## Y2CoRuO6 (P21/c), (010) surface, ending in half a plane of O over half a plane of O and Y, from the bulk band edges
r²SCAN+U results
electron affinity: 4.72 eV

## Ta3Bi7O18 (P1), neutral O monovacancy, 1a position, fractional coordinates 0.74, 0.53, 0.06, oxygen-rich environment
r2SCAN results
defect formation energy: 3.12 eV